HSE gives Au incorporated on the Si sublattice (AuSi) in β-Si₃N₄ (in its lowest form at each charge) (remark: not checked against measurements) a lowest eigenvalue of the elastic dipole tensor in charge state -3, with the Fermi level at the VBM (positive for lattice expansion) of 13.3 eV, a middle principal elastic dipole moment at charge -3, Fermi level at VBM (sign convention: positive expands the crystal) of 25.2 eV and a maximum eigenvalue of the elastic dipole tensor P_ij for q = -3 and E_F = E_VBM (positive = expansive) of 29.4 eV.
DD-r²SCAN gives interstitial N (Nᵢ) in monoclinic Ga₂O₃ (in its lowest form at each charge) (remark: the supercell may bias an open shell's anisotropy; not checked against measurements) a lowest eigenvalue of the elastic dipole tensor in charge state +1, with the Fermi level at the VBM (positive for lattice expansion) of 9.1 eV, a middle principal elastic dipole moment at charge +1, Fermi level at VBM (sign convention: positive expands the crystal) of 11.1 eV and a maximum eigenvalue of the elastic dipole tensor P_ij for q = +1 and E_F = E_VBM (positive = expansive) of 22.8 eV.
HSE predicts that the N-As pair (NO–AsSi) in α-quartz SiO₂ (in its lowest form at each charge) (remark: not checked against measurements) has a lowest eigenvalue of the elastic dipole tensor in charge state 0 (positive for lattice expansion) of -2.2 eV, an intermediate eigenvalue of the elastic dipole tensor in charge state 0 (positive for lattice expansion) of -0.9 eV and an elastic dipole tensor, max. principal value (q = 0, > 0 for expansion) of 2.2 eV.
HSE predicts that Al on Sn's site next to a vacancy of O in rutile SnO2 [P42/mnm] (in its lowest form at each charge) (remark: not checked against measurements) has a lowest eigenvalue of the elastic dipole tensor in charge state +1, with the Fermi level at the VBM (positive for lattice expansion) of -20.4 eV, a middle principal elastic dipole moment at charge +1, Fermi level at VBM (sign convention: positive expands the crystal) of -8.7 eV and a maximum eigenvalue of the elastic dipole tensor P_ij for q = +1 and E_F = E_VBM (positive = expansive) of 4.4 eV.
r²SCAN predicts that W incorporated on the In sublattice (WIn) in bixbyite In₂O₃ (in its lowest form at each charge) (remark: not checked against measurements) has a lowest eigenvalue of the elastic dipole tensor in charge state +3, with the Fermi level at the VBM (positive for lattice expansion) of 0.8 eV, a middle principal elastic dipole moment at charge +3, Fermi level at VBM (sign convention: positive expands the crystal) of 1.4 eV and a maximum eigenvalue of the elastic dipole tensor P_ij for q = +3 and E_F = E_VBM (positive = expansive) of 1.9 eV.
HSE predicts that the H-B pair (Hᵢ–B(Al)) in w-AlN (in its lowest form at each charge) (remark: not checked against measurements) has a lowest eigenvalue of the elastic dipole tensor in charge state -1, with the Fermi level at the VBM (positive for lattice expansion) of -10.5 eV, a middle principal elastic dipole moment at charge -1, Fermi level at VBM (sign convention: positive expands the crystal) of -3.1 eV and a maximum eigenvalue of the elastic dipole tensor P_ij for q = -1 and E_F = E_VBM (positive = expansive) of 8.0 eV.
r²SCAN gives the Ti-N pair (TiHf–NO) in o-HfO₂ [Pca2₁] (in its lowest form at each charge) (remark: not checked against measurements) a lowest eigenvalue of the elastic dipole tensor in charge state +3, with the Fermi level at the VBM (positive for lattice expansion) of -4.4 eV, a middle principal elastic dipole moment at charge +3, Fermi level at VBM (sign convention: positive expands the crystal) of 0.5 eV and a maximum eigenvalue of the elastic dipole tensor P_ij for q = +3 and E_F = E_VBM (positive = expansive) of 9.4 eV.
DD-r²SCAN predicts that interstitial Ti (Tiᵢ) in c-Si (in its lowest form at each charge) has a lowest eigenvalue of the elastic dipole tensor in charge state +2, with the Fermi level at the VBM (positive for lattice expansion) of 6.5 eV, a middle principal elastic dipole moment at charge +2, Fermi level at VBM (sign convention: positive expands the crystal) of 6.5 eV and a maximum eigenvalue of the elastic dipole tensor P_ij for q = +2 and E_F = E_VBM (positive = expansive) of 7.1 eV.
GGA-PBEsol gives interstitial As in CaF2 [Fm-3m] (in the lowest form on its migration path) (remark: a rival form or path lies close; not checked against measurements) a lowest eigenvalue of the elastic dipole tensor in charge state -1, with the Fermi level at the VBM (positive for lattice expansion) of 14.3 eV, a middle principal elastic dipole moment at charge -1, Fermi level at VBM (sign convention: positive expands the crystal) of 15.6 eV and a maximum eigenvalue of the elastic dipole tensor P_ij for q = -1 and E_F = E_VBM (positive = expansive) of 30.3 eV.
DD-r²SCAN predicts that Co incorporated on the Ga sublattice (CoGa) in α-GaN (in its lowest form at each charge) (remark: not checked against measurements) has a lowest eigenvalue of the elastic dipole tensor in charge state 0 (positive for lattice expansion) of -0.5 eV, an intermediate eigenvalue of the elastic dipole tensor in charge state 0 (positive for lattice expansion) of -0.3 eV and an elastic dipole tensor, max. principal value (q = 0, > 0 for expansion) of 1.1 eV.
r²SCAN predicts that Re incorporated on the Zr sublattice (ReZr) in m-ZrO₂ (in its lowest form at each charge) (remark: the supercell may bias an open shell's anisotropy; not checked against measurements) has a lowest eigenvalue of the elastic dipole tensor in charge state +2, with the Fermi level at the VBM (positive for lattice expansion) of -12.9 eV, a middle principal elastic dipole moment at charge +2, Fermi level at VBM (sign convention: positive expands the crystal) of -5.7 eV and a maximum eigenvalue of the elastic dipole tensor P_ij for q = +2 and E_F = E_VBM (positive = expansive) of -3.1 eV.
HSE predicts that the vacancy-Cl pair (VO–ClO) in theta-Al₂O₃ (in the lowest form on its migration path) (remark: not checked against measurements) has a lowest eigenvalue of the elastic dipole tensor in charge state +3, with the Fermi level at the VBM (positive for lattice expansion) of 6.1 eV, a middle principal elastic dipole moment at charge +3, Fermi level at VBM (sign convention: positive expands the crystal) of 12.6 eV and a maximum eigenvalue of the elastic dipole tensor P_ij for q = +3 and E_F = E_VBM (positive = expansive) of 29.8 eV.